DFT results

## ordered InP₀.₅Sb₀.₅ in P3m1
HSE06 results
density of states within about 0.4 eV of the Fermi level: 0.037 states/eV per atom

## La₅AgPb₃ in P6₃/mcm, Ca_{La} (14-fold site), 1 in every 20 substituted
r2SCAN results
density of states within about 0.4 eV of the Fermi level: 0.850 states/eV per atom

## Pd₂O₃ in Cmmm
SG4 results
density of states within about 0.4 eV of the Fermi level: 0.364 states/eV per atom

## YPd₄Ga₈ in I4/mmm
PBEsol results
density of states within about 0.4 eV of the Fermi level: 0.321 states/eV per atom
shear modulus (Hill average): 48.15 GPa
Young's modulus (Hill average): 127.7 GPa
elastic constant C11: 192.5 GPa
elastic constant C12: 99.30 GPa
elastic constant C13: 78.95 GPa

## Au₄In₂Sb in P2₁/m, Inᵢ[0], 28 atoms/cell
SG4 results
density of states within about 0.4 eV of the Fermi level: 0.387 states/eV per atom

## C54 TiSi₂, Be_{Si}, 1 in every 24 substituted
r2SCAN results
density of states within about 0.4 eV of the Fermi level: 0.388 states/eV per atom

## Ag8Sn in I4/mmm
r²SCAN+SOC results
density of states within about 0.4 eV of the Fermi level: 0.262 states/eV per atom

## Ti₂NiPd₅ in I4/mmm
r2SCAN results
remark: doubtful: the average over energy may be far from the value at the Fermi level itself, and can even change the other way
density of states within about 0.4 eV of the Fermi level: 0.792 states/eV per atom

## V₁₄MoIr in P4/mmm, v_{V}[0] (site 3 of 5), 32 atoms/cell
r²SCAN+SOC results
density of states within about 0.4 eV of the Fermi level: 1.192 states/eV per atom

## ZrSe3 in P21/m, Ir substituting for Se (site 3 of 3), 1 in 24
r²SCAN-L results
density of states within about 0.4 eV of the Fermi level: 0.160 states/eV per atom
spin polarisation near the Fermi level: -22.86 %
net spin moment of the cell: 1 μB
largest spin moment on one atom: 0.797 μB

## pyrochlore Gd₂Ir₂O₇
BEEF-vdW results
density of states within about 0.4 eV of the Fermi level: 0.416 states/eV per atom
spin polarisation near the Fermi level: -4.82 %
largest spin moment on one atom: 6.753 μB

## ScTaGa in P4/nmm
LAK results
density of states within about 0.4 eV of the Fermi level: 0.524 states/eV per atom

## SrCaGaSi in Amm2, W substituting for Ca, 1 in 7
HSE06 results
density of states within about 0.4 eV of the Fermi level: 0.361 states/eV per atom

## SnGe8Si in R3m
vdW-DF3-opt2 results
density of states within about 0.4 eV of the Fermi level: 0.059 states/eV per atom

## GeSiCSn in Pmm2, N_{C} (next to 4 Sn), 1 in every 8 substituted
HSE06 results
density of states within about 0.4 eV of the Fermi level: 0.127 states/eV per atom

## V₇Ge in I4/mmm, Ge_{V}[0] (site 2 of 3), 32 atoms/cell
r2SCAN results
density of states within about 0.4 eV of the Fermi level: 0.982 states/eV per atom

## Ca₂Ni₄InSb₃ in P-4m2
r2SCAN results
density of states within about 0.4 eV of the Fermi level: 0.531 states/eV per atom

## IrPt₃Si₄ in Pm
r2SCAN results
density of states within about 0.4 eV of the Fermi level: 0.213 states/eV per atom

## IrRh4 in R-3m
HSE06 results
density of states within about 0.4 eV of the Fermi level: 0.872 states/eV per atom

## NbCoP in P31m, V_{P}[0] (9-fold site), 27 atoms/cell
MS-PBEl results
density of states within about 0.4 eV of the Fermi level: 0.645 states/eV per atom

## FePd₆In in P4/mmm
WC results
density of states within about 0.4 eV of the Fermi level: 0.754 states/eV per atom
spin polarisation near the Fermi level: -13.22 %
largest spin moment on one atom: 3.253 μB

## Zr₄Ta₂C₅ in C2/m
HSE06 results
density of states within about 0.4 eV of the Fermi level: 0.236 states/eV per atom

## VPt₃ in P6₃/mmc, Cu_{Pt}, 1 in every 18 substituted
HSE06 results
remark: doubtful: the cells may be in different spin or electronic states, so their differences needn't come from the stated change
density of states within about 0.4 eV of the Fermi level: 0.510 states/eV per atom
spin polarisation near the Fermi level: 27.77 %
net spin moment of the cell: 7.956 μB
largest spin moment on one atom: 1.712 μB

## Y₂BiTe in R-3m, V_{Te}[0], 28 atoms/cell
r2SCAN results
density of states within about 0.4 eV of the Fermi level: 0.427 states/eV per atom

## MgLa₂Ir₃Ge₄ in P-4m2
PBEsol results
density of states within about 0.4 eV of the Fermi level: 0.592 states/eV per atom

## martensitic NbCo₂Sn, V_{Sn}[0] (14-fold site), 32 atoms/cell
PBEsol results
density of states within about 0.4 eV of the Fermi level: 0.815 states/eV per atom
spin polarisation near the Fermi level: -11.52 %
net spin moment of the cell: 7.783 μB
largest spin moment on one atom: 0.912 μB

## Ti₃SiN₂ in P6₃/mmc, Sn_{Si}, 1 in every 8 substituted
r²SCAN+D3(BJ)-ATM results
density of states within about 0.4 eV of the Fermi level: 0.383 states/eV per atom

## WTiO₄ in I-4m2, F_{O} (next to 2 Ti and 1 W), dopant: F, 25%
r²SCAN-L results
density of states within about 0.4 eV of the Fermi level: 0.323 states/eV per atom

## SrPt₅Sb in P-1
r2SCAN results
density of states within about 0.4 eV of the Fermi level: 0.605 states/eV per atom

## Sn₃Ge₄ in R-3m, As_{Ge} (site 2 of 4), 1 in every 24 substituted
N12 results
density of states within about 0.4 eV of the Fermi level: 0.133 states/eV per atom

## Au₃Cd₅ in C2/c
r²SCAN+SOC results
density of states within about 0.4 eV of the Fermi level: 0.215 states/eV per atom

## Pd₃Sn₂S₂ in I2₁3
PBEsol results
density of states within about 0.4 eV of the Fermi level: 0.372 states/eV per atom